Calculated properties

Task: estimate the GGA-PBEsol result for NaLiTa2O6 in Fm-3m.
Answer: mean atomic volume 12.2 Å^3/atom

Q: What does DFT-LDA give for a free-standing 2D crystal of Bi₂Te₂Se (+0.75% in-plane biaxial strain)?
A: The mean NN distance is 3.016 Å, the vertical distance between the top and bottom atoms is 7.098 Å, the minimum distance from Se to its nearest neighbors is 3.049 Å and the longest center-to-vertex distance in the Se coordination polyhedron is 3.049 Å.